[r2SCAN+rVV10] otherwise Cl-terminated Ge(001)-(2×1), reaction SiHCl3(g) → SiCl3* + H* (dissociative adsorption) at the two atoms of one dimer (bare Ge and bare Ge), 2.56 nm² supercell: TS distance between the Si and Ge atoms that become bonded = 2.88 Å, TS distance between the H and Ge atoms that become bonded = 1.69 Å, TS bond length of the Si–H bond that is cleaved = 1.73 Å, lower bound on the imaginary vibrational wavenumber of the transition state = 146 cm^-1